compound; system; method; remark; result
wurtzite AlN doped with O (6.25% of anion sites), charge-compensated by cation vacancies (2.08% of cation sites); supercell of Al₄₇N₄₅O₃, σij = 0 for all components; DFT-LDA; the same calculation in r2SCAN+rVV10 missed its lab check; "in-plane optical dielectric constant (perpendicular to c) 4.34; ε∞ (E ∥ c) 4.54"
free-standing defect-free h-BN monolayer with one Al adatom, at 6% biaxial tensile strain; adsorption site, 72-atom periodic sheet; r2SCAN+rVV10; -; "energy of the highest occupied state referenced to the atom-side vacuum level -3.63 eV; absolute LUMO level on the vacuum scale, atom side -2.57 eV"
Ge3≡Ge• dangling bond near the HfO₂/Ge(001) interface; 0.7 Å into the Ge from interface 2, the lower (001) face of Ge against HfO2, total charge +1, reaction: Ge-H + H on an anion → bare Ge + H2; hybrid DFT (HSE06); "one path at one site in one model; the end was held apart, and is no minimum; the H2 is bound to the site; not checked against measurements"; final-state energy EFS measured from the separated neutral dangling bond, gas-phase H₂ and hole at the top of the Ge valence band 0.24 eV
hydrogen-free a-SiOC containing 9 at.% carbon (Si₄₂C₁₀O₆₄ cell); reaction Si-C + H2 → Si-H + H-C of one molecule with one Si-C bond, at one 1.92 Å bond picked as typical, with the attacked Si bonded to 2 O and 2 C, and the leaving C to 4 Si at angles of 100°, 110° and 113° to the bond, with the molecule beside it, before it reacts; r2SCAN+rVV10; the glass is a bond-switching model; "d(Si–C) between the attacked and leaving atoms 1.95 Å; d(Si–H) between the attacked atom and the attacking atom from the molecule 2.47 Å; H···H distance (attacking atom of the molecule to transferred atom) 0.74 Å; d(C_leaving–H_transferred) 2.52 Å"
aqueous cleavage of the Si-O bond of SiF3-OAs(OH)2 (a cluster model of arsenic-doped oxide) by acid hydrolysis with H3O⁺; 3 additional explicit water molecules, 1 M etchant, associative mechanism; ωB97M-V/SMD//B3LYP-D4; "this method missed its lab check; probably too high, as the hydronium must stay beside the bond"; "Gibbs free energy barrier at 25 °C (largest rise from the reactants or any preceding minimum) 59.1 kJ/mol; log10 of the Eyring rate constant per bond (s⁻¹) at 25 °C and 1 M etchant 2.4; log10 of the dilute-limit bimolecular TST rate constant per bond in M⁻¹ s⁻¹ at 25 °C 2.4"
reaction CuCl* + Al* → AlCl* + Cu* on Al-terminated θ-CuAl2(001) precovered with 15.7 Al per nm²; cell cross-section 1.46 nm^2; rev-vdW-DF2; "this method missed its lab check on clean surfaces' barriers; the surface itself rearranges; an adsorbed state may be short-lived; the barrier may be too low, as DFT didn't follow the whole path; only an estimate, as no saddle converged"; Ea of the reverse step, with the products adsorbed apart as the reference 0.82 eV
reaction InCl₂(PH₃)⁺(g) → InCl₂⁺(g) + PH₃(g); -; ωB97M-V//ωB97X-D3(BJ); not checked against measurements; 0 K dissociation energy 1.53 eV
gas-phase dissociation OiPr⁺ (rearranged) → iPr⁺ + O; parent molecule: isopropoxyl radical; ωB97M-V//ωB97X-D3(BJ); not checked against measurements; 0 K dissociation energy 5.65 eV
amorphous InGaZnO₄ with a low mass density of 5.53 g cm⁻³; "In atom (bonded to 5 O; 2.45 Å from the defect) at an O vacancy holding two H (charge +2; as one H on metal and a hydroxyl; the missing O was bonded to 1 In, 1 Ga and 1 Zn; nearest metals Zn at 1.9 Å, In at 2.1 Å, Ga at 2.7 Å, Zn at 3.4 Å and Zn at 3.4 Å)"; DFT (r2SCAN); "not checked against measurements; a learned potential made the glass; without the cell's charged background, about 0.2 eV higher per unit of positive charge; with the core hole its sign may differ"; "In 1s XPS binding energy shift (initial-state approximation) referenced to the mean of all In sites in the defect-free film 0.34 eV; initial-state In 1s core-level binding energy shift relative to the same atom in the defect-free structure 0.45 eV"
a-In-Zn-O (cation ratio In:Zn = 5:1); "O atom (bonded to 4 In; 3.24 Å from the defect) at an O vacancy holding one H (charge +1; as H on metal; the missing O was bonded to 3 In; nearest metals In at 2.1 Å, In at 2.3 Å, In at 2.5 Å, In at 3.1 Å and In at 3.2 Å)"; HSE06 on r2SCAN geometries; "such values missed their lab check; a learned potential made the glass"; C_Q (e²qQ/h) of ¹⁷O 2.28 MHz
single Rh atom on suspended h-BN monolayer with a tetravacancy centred on one N whose 6 edge atoms are substituted by O; -; HSE06+rVV10 on r2SCAN+rVV10 geometries; not checked against measurements; barrier to cross the sheet from its landing position 0.38 eV
gaseous ZnCl2(C2H4); name: dichloro(ethylene)zinc; ωB97X-D3(BJ); -; "Zn–Cl interatomic distance (central atom to ligand) 2.123 Å; Zn–C interatomic distance (central atom to ligand) 2.559 Å; C2H4-Zn-Cl angle 102 degrees; Cl–Zn–Cl angle 156 deg"
InGaZnO4 (R3m) with Nb on 11.1% of the Zn sites (1.4×10²¹ cm⁻³); crystal with Ga and Zn in separate layers, periodic array of neutral dopants, at the undoped r2SCAN lattice, no spin-orbit coupling; DFT (r2SCAN); not checked against measurements; "Nb contribution to the conduction band minimum 0.6 %; CBM spin splitting (minority − majority) 0.026 eV"
(Ca, Zr)-codoped w-AlN with Ca on 16.7% and Zr on 16.7% of cation sites; cell and ions relaxed to zero stress, one Al₃₂Ca₈Zr₈N₄₈ SQS cell, single ferroelectric domain; DFT (r2SCAN); the same calculation in r2SCAN+rVV10 missed its lab check; "piezoelectric strain constant d33 13.5 pm/V; piezoelectric strain constant d31 -5.7 pm/V; piezoelectric strain constant d15 -3.9 pm/V; d33,f of a substrate-clamped film along the c axis 7.58 pm/V"
CuO(Me-amd)* → Cu(Me-amd)* + O* on Cu(111); Me-amd: N,N'-dimethylacetamidinate; RPBE//rev-vdW-DF2; this method puts whole depositions too far uphill; surface reaction energy ΔE, each adsorbate in its own cell 0.58 eV
gaseous Mo(cod)(CO)⁻; anion of: carbonyl(1,5-cyclooctadiene)molybdenum; ωB97M-V//ωB97X-D3(BJ); -; 2S+1 (ground state) 2
Ta(NH₂)Cl* dissociation to Ta(NH₂)* + Cl* over ε-TaN(10-11) with N termination; -; RPBE//rev-vdW-DF2; -; forward activation barrier from the adsorbed reactant 0.79 eV
an adatom of Fe on free-standing monolayer 2H-WSe2; -; dielectric-dependent range-separated hybrid r2SCAN; "a charge is only barely stable; such values missed their lab check"; "(-1/0) charge transition level above the VBM 2.55 eV; (-1/0) charge transition level below the CBM 0.02 eV; defect level ε(0/-1) with respect to the vacuum level -3.21 eV"
amorphous Ta2O5 with 4.7 OH per nm²; "reaction O-[C4H12NSi]* + MoCl5 → O-MoCl4* + [C4H12NSi]Cl at a full inhibitor layer of bis(dimethylamino)dimethylsilane (bound by SiMe2(NMe2)2 + H* → SiC4H12N* + C2H7N; 3.1 per nm²), less one molecule per cell,, 1.27 nm² cell"; HSE06-D3(BJ)//r2SCAN+rVV10; "not checked against measurements; an unconfirmed saddle; one patch of a glass that a learned potential made; other bonds change too; the slab has a lower form"; saddle-point energy relative to the isolated reactants 0.50 eV
otherwise H-covered Si0.75Ge0.25(001)-2×1, strained to the lattice of Si (−1.0%); reaction SiHCl3(g) → SiHCl2* + Cl* (dissociative adsorption) at the two atoms of one dimer (bare Ge and bare Ge), 2.36 nm² cell; transition-state theory on r2SCAN+rVV10; "this method missed its lab check on barriers; one random arrangement of the alloy"; "common logarithm of the rate constant in s⁻¹ for the adsorbed reactant to cross the barrier at 800 °C 9.9; common logarithm of the rate constant in s⁻¹ for the adsorbed reactant to cross the barrier at 1000 °C 10.1"
the reaction CH3C(CH3)OH* → CH3C(CH2)OH* + H* on Ni(111); -; RPBE//rev-vdW-DF2; -; forward activation barrier from the adsorbed reactant 0.73 eV
bare (110) face of tungsten; "reaction [C2H3O2]* + HfCp(OMe)3 → OMe* + [C2H3O2]Hf(C5H5)(OMe)2* (HfCp(OMe)3 = (cyclopentadienyl)trimethoxohafnium) at a full inhibitor layer of acetic acid (bound by AcOH → C2H3O2* + ½ H2; 7.4 per nm²), less one molecule per cell,, simulation cell cross-section 1.48 nm²"; optB88-vdW//r2SCAN+rVV10; "not checked against measurements; from a constrained structure, not a true saddle"; "saddle-point energy relative to the isolated reactants 4.40 eV; activation barrier relative to the adsorbed state 4.88 eV"
CH₃F on the bare iridium (111) surface; molecularly adsorbed at 0.98 per nm²; r2SCAN+rVV10; -; "shortest F_ads–Ir_surf bond distance 2.58 Å; maximum change in C–F bond length upon adsorption 0.021 Å; maximum change in C–H bond length upon adsorption -0.002 Å"
bare (0001) face of ruthenium; "reaction Hf(OtBu)4 → Hf(OtBu)3* + OtBu* (Hf(OtBu)4 = tetrakis(tert-butoxo)hafnium) at a full inhibitor layer of 3-hexyne (bound by hexyne → C6H9* + ½ H2; 3.2 per nm²), surface cell area 1.57 nm², p = 10 Pa"; transition-state theory on r2SCAN+rVV10; "not checked against measurements; from a constrained structure, not a true saddle; the final products' energy is unknown; the inhibitors move aside, over an unknown barrier; with estimated vibrations"; "log10 of the site-normalised net rate (s⁻¹) at 150 °C, parallel reactions not considered -55.6; log10 of the site-normalised net rate (s⁻¹) at 250 °C, parallel reactions not considered -46.0; log10 of the site-normalised net rate (s⁻¹) at 350 °C, parallel reactions not considered -39.4"
gaseous Al(iBu)⁺; doublet, cation of: isobutylaluminium; ωB97X-D3(BJ); -; Al–C interatomic distance (central atom to ligand) 2.012 Å
amorphous In-Ga-Zn oxide (In:Ga:Zn = 1:1:4); "Zn atom (bonded to 3 O; to 4 O without the defect; 1.69 Å from the defect) at an O vacancy (charge 0; the missing O was bonded to 1 In and 3 Zn; nearest metals Zn at 1.5 Å, Zn at 1.7 Å, Zn at 1.8 Å, In at 2.3 Å and Zn at 3.3 Å)"; DFT (r2SCAN); "such values missed their lab check; a learned potential made the glass"; "⁶⁷Zn quadrupole coupling constant (C_Q) 13.2 MHz; η (EFG) 0.75"
formation of [Ga(NH₃)(H₂O)₅]³⁺ from [Ga(H₂O)₆]³⁺ and NH₃ in water with loss of H₂O; -; ωB97M-V/C-PCM//B3LYP-D4 with no outer waters; the same calculation in ωB97M-V/SMD missed its lab check; log K for binding at 25 °C 9.1
MoO₂I₂ adsorbed on the Mo(110) surface precovered with 8.9 × 10^14 C atoms/cm²; cell cross-section 1.12 nm^2; rev-vdW-DF2; "this method missed its lab check on clean surfaces; the surface itself rearranges; the layer rearranges into a higher form than its reference, and a lower one may exist; it may split as it lands; the layer has a lower arrangement that the search missed; may include a further rebuilding of the surface"; adsorption energy E_ads (negative = bound) -6.85 eV
TiN(111), with a full layer of F in the places of the next N; -; RPBE ΔSCF on r2SCAN+rVV10 geometries; "its lab check passed, but had no case like this; an idealized termination; its calibration, in a metal, may not carry over"; titanium 2p3/2 photoemission binding energy Eb of the bulk interior line, on a Fermi-referenced scale anchored to one measured line 454.75 eV
bare Pt(111); one impact of a neutral 6.8 eV Xe atom, incident at 45° from the normal, on a line that passes 1.08 Å from Pt at the top and 1.87 Å from Pt at the top, slab at 0 K, at the moment of the greatest force on the projectile; r2SCAN+rVV10 on r2SCAN geometries; "not checked against measurements; one trajectory, not a mean"; potential energy relative to the slab at rest and the projectile at infinity 2.52 eV
gaseous Al(CH3CH(CH3)O)Cl2; 10 Pa in 100 Pa N₂; unimolecular rate theory on ωB97M(2)//PBE0-D3(BJ); the same calculation in ωB97M-V missed its lab check on main-group rates; "log₁₀ of the overall single-step unimolecular decomposition rate (s⁻¹) at 100 °C -5.4; log₁₀ of the overall single-step unimolecular decomposition rate (s⁻¹) at 200 °C -0.7; log₁₀ of the overall single-step unimolecular decomposition rate (s⁻¹) at 300 °C 1.7; log₁₀ of the overall single-step unimolecular decomposition rate (s⁻¹) at 400 °C 3.4; temperature needed for one-step unimolecular decomposition at a total rate of 0.01 s⁻¹ 165 °C"
the reaction CNH* → NH* + C* on Si-terminated IrSi(011) (axes b < a < c); -; harmonic transition-state theory on r2SCAN+rVV10//rev-vdW-DF2; the same calculation in rev-vdW-DF2 missed its lab check on barriers; "log10 k_fwd (s⁻¹) at 200 °C -11.0; log10 k_fwd (s⁻¹) at 300 °C -6.8; log10 k_fwd (s⁻¹) at 400 °C -3.8; common logarithm of the rate constant of the back reaction in s⁻¹ per site, at 300 °C and unit coverages 5.7"